Simulation summary

At the DFT (r2SCAN) level, a N-on-P substitution in Al₃GaP₄ (P4̄3m) (an ordered alloy) shows a QTAIM charge of the N atom with the defect in the 0 charge state of -2.24 e. At the HSE06 on r2SCAN+rVV10 geometries level, the polar Pca2₁ phase of Hf₀.₅Zr₀.₅O₂ with 12.5 cat.% Ti ((111) film at -2% biaxial strain, one quasi-random Hf14Zr14Ti4O64 cell) (remark: not checked against measurements) shows a theoretical band-gap energy (counting any defect levels) of 4.7 eV. According to r2SCAN on HSE06 geometries, a S–Zr defect pair (S_N–Zr_Al) in wurtzite aluminum nitride (P6₃mc) (charge +1, spin 1/2, about Cs symmetry, nucleus: S with 3 Al at 2.20 Å and 1 Zr at 2.44 Å, part of the defect, 2.44 Å from the atom with the most spin) (remark: the isotropic part lacks core polarization) has a ³³S hfcc a_iso of -10.1 MHz and a b(³³S) [A∥ = a + 2b] of -0.82 MHz. According to hybrid DFT (HSE06), a Gd-on-Zr substitution in tetragonal zirconia (remark: the host's gap may be too narrow; not checked against measurements; 4f levels left out) has a (+1/-1) charge transition level above the VBM of 1.50 eV and a (+1/-1) charge transition level below the CBM of 4.21 eV. At the rev-vdW-DF2 level, H₂O* → OH* + H* on acac-precovered Rh(211) (1.7 acac/nm²) (1.78 nm² cell, acac: acetylacetonate) (remark: this method missed its lab check on clean surfaces' barriers; the clean surface's cell may differ in width) shows a TS energy shift, covered minus clean surface, gas-referenced of 0.04 eV. At the PW6B95-D3(BJ)//ωB97X-D3(BJ) level, the product complex of the gas-phase ligand exchange WCl5 + Al(C2H5)3 → W(C2H5)Cl4 + Al(C2H5)2Cl (doublet) (remark: not checked against measurements; strong spin-orbit coupling is left out) shows a relative enthalpy at 298 K (vs. separated reactants) of -178.3 kJ mol⁻¹. At the r2SCAN+rVV10 with HSE06 band edges level, Cd on Ge's site in α-GeSe (Pnma) (remark: a charge may not be stable; unreliable, as a larger cell changes the relaxation energy greatly) shows a structural relaxation energy after a defect of charge -1 captures a hole of 0.27 eV and a mean phonon energy E_ph for capture of a hole by the -1 charge state of 18 meV. According to DFT (r2SCAN), hexagonal SiC (4H, P6₃mc) containing 7.6×10²⁰ Pb atoms/cm³ in place of 1.56% of the C atoms (periodic array of neutral dopants, site beside 4 Si (hexagonal), at the undoped r2SCAN lattice, a competing form, moved to the site beside 4 Si (quasi-cubic), site symmetry 3m) (remark: not checked against measurements) has an energy relative to the preferred configuration with 3m site symmetry of 0.08 eV, an average Pb nearest-neighbor distance of 2.303 angstrom, a smallest first-neighbour distance around lead of 2.298 angstrom, a longest bond distance from Pb to its first coordination shell of 2.305 angstrom and a Pb displacement from the substitutional site of 0.05 angstrom. According to PBEsol on HSE06 geometries, a Hg-on-Si substitution in zinc-blende SiGe (F4̄3m) (an ordered alloy, charge +1, spin 3/2, about Td symmetry, nucleus: Si with 4 Ge at 2.40 Å, 7.87 Å from the atom with the most spin, mean of 12 alike) (remark: the ground state is unsure; probably depends on the cell's size; sensitive to the k-mesh; the isotropic part lacks core polarization) has an isotropic HFCC of ²⁹Si of -1.71 MHz and an anisotropic HF interaction constant b for ²⁹Si (defined by A∥ = a + 2b) of -0.79 MHz. According to r2SCAN + Landauer transport, Ru at the Σ7 (321)[-111] symmetric tilt grain boundary in fcc Cu (substituting for Cu, 4.18 solute atoms per nm²) (remark: this method missed its lab check on pure metals' clean boundaries; what a magnetic solute adds depends strongly on the functional; the functionals differ on the solute's moment; may not be converged) has an AR_↑ of 1.09 fΩ m² and a specific resistance, ↓ spin channel only of 2.00 fΩ m². According to DFT (r2SCAN), FeAl (iron monoaluminide) (Pm3̄m) (in shear on (112) along [-1-11], other stresses relaxed) (remark: not checked against measurements; a lower, probably false magnetic state was set aside; run without spin, though a magnetic state lies lower at the highest stress; approximate; only a few wavevectors were tested) has a critical true stress σ_c (phonon instability occurs first) of 6.63 GPa and a γ_eng at first instability of 7.9 %. According to LAK on r2SCAN+rVV10 geometries, 2H-MoTe2 (P63/mmc) with S on 1% of the Te sites (2.6×10²⁰ cm⁻³) (bulk layered crystal, periodic array of neutral dopants, at the undoped r2SCAN+rVV10 lattice, no spin-orbit coupling) (remark: not checked against measurements) has a relative conduction band velocity at E_F assuming one electron per dopant (doped over undoped, with the dopant-array band-folding correction) of 0.99, a conduction-band spectral weight after unfolding, at the energy one electron per impurity atom would reach of 99 %, a S contribution to the conduction band at the energy reached by filling it with one electron per dopant of 0.1 % and a contribution of the replaced host atom to the conduction band before doping, at the Fermi level for one electron per dopant of 0.2 %. According to DFT (r2SCAN), an In atom (bonded to 6 O; 2.65 Å from the defect) at interstitial H (charge -1; as a hydroxyl; nearest metals Zn at 2.3 Å, Ga at 2.5 Å, In at 2.7 Å, In at 3.0 Å and Ga at 3.1 Å) in amorphous In-Ga-Zn oxide (In:Ga:Zn = 2:3:1) (remark: such values missed their lab check, which had only other elements; a learned potential made the glass; it may ionize in a larger cell; metals trap two of the electrons, and in HSE06 such forms are almost never as stable as charge +1; includes a lasting rearrangement of the glass) has a QCC C_Q for In-115 of 152 MHz and an EFG asymmetry parameter η of 0.86. According to r2SCAN ΔSCF on r2SCAN+rVV10 geometries, a Cl atom (bonded to Ta; Cl-Ta 2.37 Å) of intact adsorbed TaCl5 on bare (111)-oriented aluminum surface (coverage 0.91 per nm²) (remark: its lab check passed, but had no case like this; a charge-transfer final state, so the main line may lie higher) has a Cl 2p3/2 core-level binding energy relative to E_F (calibrated against one experimental peak) of 197.37 eV. At the DD-r2SCAN level, a Ca–N defect pair (Ca_Al–N_O) in α-alumina (R3̄c) (in its lowest form at each charge) (remark: not checked against measurements) shows a ΔV_rel (q = -1, E_F = E_V) of 14.9 Å^3 and a relaxation volume ΔV_rel of the -1 charge state, Fermi energy at the conduction band edge of 6.9 Å^3. At the DFT (r2SCAN) level, a Bi–C defect pair (Bi_Ge–C_Ge) in diamond-cubic germanium (net spin 1 μB at charge 0 and 0 μB at charge -1) (remark: one charge would lose its carrier to a band; from an extrapolated curve; such barriers missed their lab check, and real ones can be far lower) shows a ΔE_b for hole capture, q = -1 (classical, from potential energy curves along the configuration coordinate) of 0.25 eV. According to RPBE//r2SCAN+rVV10, the reaction 1/2 Cl2(g) → Cl(surface) on Cl/GaN(101̄0) with 6.1 Cl atoms nm⁻² adsorbed on the originally clean surface (0.99 nm² cell) (remark: not checked against measurements; a rebuilt layer, which a real surface needn't reach) has an average reaction energy from zero to this coverage of -1.18 eV and an average reaction energy from 4.1 per nm² to this coverage of -1.36 eV. According to ωB97M-V//ωB97X-D3(BJ), the oxidative addition Pt(CH₂CHCH₂)₂(g) + HCl(g) → PtH(CH₂CHCH₂)₂Cl(g) (remark: this method missed its lab check on transition metals' reaction enthalpies; a species has a lower, rearranged form) has a heat of reaction ΔH at 298 K of 17.3 kJ mol⁻¹, a ΔG_rxn (100 °C, 1 bar) of 68.9 kJ mol⁻¹, a ΔG_rxn (200 °C, 1 bar) of 82.8 kJ mol⁻¹, a ΔG_rxn (300 °C, 1 bar) of 96.7 kJ mol⁻¹ and a ΔG_rxn (400 °C, 1 bar) of 110.6 kJ mol⁻¹. According to DFT (r2SCAN), In migration by the interstitial mechanism in ZrSiO4 (I41/amd) (path: the lowest for long-range travel along one line, charge +1) (remark: not checked against measurements) has a migration barrier at a hydrostatic volumetric strain of -1.5% of 0.183 eV, a migration barrier at a hydrostatic volumetric strain of +1.5% of 0.175 eV, a diffusion barrier at -2% equibiaxial strain in the (001) plane of 0.171 eV, a diffusion barrier at +2% equibiaxial strain in the (001) plane of 0.169 eV, a lowest migration barrier over all orientations with uniaxial stress along [100] giving -1% strain of 0.261 eV and a lowest migration barrier over all orientations with uniaxial stress along [100] giving +1% strain of 0.269 eV. According to rev-vdW-DF2, Ru(chd)(CO)3 adsorbed on Ru(10-15) precovered with 5.9 CO per nm² (1.69 nm² cell, chd: 1,3-cyclohexadiene) has a net charge of the adsorbed species by Bader analysis of -0.92 e, a ΔΦ (after minus before adsorption) of -0.76 eV and a top harmonic vibrational frequency of the adsorbed species of 3123 cm^-1. According to RPBE//rev-vdW-DF2, MoO₂Br₂* dissociation to MoO₂Br* + Br* on C₂H₅/Mo(110) with 3.6 C₂H₅ species/nm² (1.12 nm² cell) (remark: the layer rearranges into a higher form than its reference, and a lower one may exist; the saddle has no imaginary mode on a rigid slab) has an activation barrier relative to the adsorbed reactant of 0.38 eV. According to HSE06-D3(BJ)//r2SCAN+rVV10 with a CCSD(T) cluster correction, the etch step (*O)3SiF + HF(g) → (*O)2SiF2 + *OH (HF breaking the Si-O back bond; biaxially strained by -4%) on (101)-oriented α-cristobalite SiO₂ with 4.9 single surface silanol groups per square nanometer (1.50 nm² cell) (remark: r2SCAN+rVV10 missed its lab check on barriers) has an activation energy from the adsorbed state of 1.85 eV, a saddle-point energy relative to the separated-reactant asymptote of 1.22 eV and a reverse activation barrier of 0.91 eV. According to hybrid DFT (HSE06), a Ru-on-Si substitution in 3C-silicon carbide (F4̄3m) (3C polytype, charge +1, spin 1/2, about D2d symmetry, nucleus: Si with 4 C at 1.88 to 1.89 Å, 5.35 Å from the atom with the most spin, mean of 4 alike) has a ∫(ρ↑ − ρ↓) dV over the atom's Voronoi cell of 0.001 electrons. According to DFT (r2SCAN), an Ir-on-Ta substitution in TaN (tantalum nitride) (P6̄m2) (remark: not checked against measurements; may not be converged with the cell's size) has a defect formation energy of dissolved Ir, chemical potentials fixed by bulk Ir and bulk Ta of 5.08 eV. At the HSE06 ΔSCF level, an O atom (bonded to 2 Si at 1.62 to 1.64 Å and 1 In at 2.48 Å; 5.0 Å from the defect's centre; 0.5 Å into the amorphous SiO2 from the interface) at an O vacancy (charge 0; 2.9 Å into the amorphous SiO2 from the interface) in a stack of amorphous SiO2 on amorphous InGaZnO4 (model 2) (remark: atoms' shifts narrowly missed their lab check; one small model of the interface; includes a wider rearrangement of the stack; atoms move off their sites; the carrier is trapped on other atoms nearby; includes this model's interface dipole; not converged with the cell's size) shows an O 1s binding energy shift relative to the average inside the defect-free amorphous InGaZnO₄ of 2.09 eV. At the LAK on r2SCAN geometries level, an In atom (with a share of the trapped electrons; neighbours O at 2.13, 2.27, 2.31, 2.34 and 2.49 Å; nearest metal Zn at 2.78 Å; 1.79 Å from the defect) at an O vacancy with one H 2.3 Å away (charge -1; as H on metal; the missing O was bonded to 1 In and 2 Zn; the metals nearest to the vacant site are Zn at 1.5 Å, Zn at 1.6 Å, In at 1.8 Å, In at 3.0 Å and In at 3.7 Å) in a-InZnO (In:Zn = 5:1) (remark: such values missed their lab check, which had only other elements; a learned potential made the glass; it may ionize in a larger cell; metals trap two of the electrons, and in HSE06 such forms are almost never as stable as charge +1) shows a QCC C_Q for In-115 of -320 MHz and an EFG asymmetry parameter η of 0.20. According to DFT (r2SCAN), Cd in solid solution in IrSi (iridium monosilicide) (Pnma) (rich limits set by the pure elements or spontaneous vacancies, ignoring other compounds) (remark: this method missed its lab check; this route is in doubt) has a Q (V_Si mechanism, equilibrium, Ir-rich, from the most stable site) of 2.99 eV and an equilibrium E_a for Si-vacancy-assisted diffusion from the ground-state site, Si-rich of 6.92 eV. At the HSE06 on r2SCAN geometries level, an O atom (bonded to 2 In and 1 Ga at 1.89 to 2.30 Å) in In-Ga-Zn oxide (amorphous, 2:1:3 metal atomic ratio) (defect-free, quenched sample 3) (remark: such values missed their lab check; a learned potential made the glass) shows a ¹⁷O quadrupole coupling constant (C_Q) of 5.26 MHz. According to DFT (r2SCAN), Si_Al at the Sb core of the 30° Shockley partial dislocation in AlSb (aluminum antimonide) (F4̄3m) (Burgers vector 1/6⟨112⟩, line along ⟨110⟩, glide plane (111), core structure: glide set, with its core atoms paired along the line, one defect per 17.5 Å of line) (remark: this method missed its lab check in Si; the core shifts or is rebuilt, so it depends on the defects' spacing) has a defect–dislocation binding energy for q = 0, positive for attraction of 0.56 eV. According to RPBE on rescaled r2SCAN geometries, an excess nitrogen atom in a-Ru₇₀Ta₃₀ (mean over cells, without zero-point energy) (remark: not checked against measurements; the glass itself settled at a site, which makes this unsure; a most stable site has a host atom moved to another place, and a lower one may have been missed; a learned potential made the glass) has a solution energy per atom at the most stable site relative to N₂ gas of -0.61 eV. At the rev-vdW-DF2 level, the band of the bend of SiH bonded to three Si (mixed with the symmetric Si-C stretch of CH3 bonded to Si; 2 modes per cell) at the reacting site after the step Si-H* + SiMe3Cl → Si-SiMe3* + HCl on 2×1-reconstructed (100) face of silicon with one hydrogen atom chemisorbed on every dimer atom (1.2 nm² cell) (remark: not checked against measurements; the product may have lower forms) shows an infrared intensity I_⊥ (per cell, field perpendicular to the surface plane) of 2.1 km/mol. At the G0W0@ωB97X-D3(BJ)//ωB97X-D3(BJ) level, gaseous WHCl (name: chlorohydridotungsten) (remark: not checked against measurements) shows a binding energy of occupied level 1, counted from the highest, with levels of like energy grouped of 8.3 eV, a binding energy of occupied level 2, counted from the highest, with levels of like energy grouped of 8.9 eV, a binding energy of occupied level 3, counted from the highest, with levels of like energy grouped of 8.9 eV, a binding energy of occupied level 4, counted from the highest, with levels of like energy grouped of 11.2 eV, a binding energy of occupied level 5, counted from the highest, with levels of like energy grouped of 11.6 eV and a binding energy of occupied level 6, counted from the highest, with levels of like energy grouped of 11.9 eV.